* AlMe2Cl adsorbed on the bare Ru(0001) surface, adsorbed as the whole molecule, 0.99 per square nanometre: r2SCAN+rVV10 (remark: at best metastable, as a reacted form is lower in r2SCAN+rVV10) net Bader charge on the adsorbate 0.27 e, work function change on adsorption -0.74 eV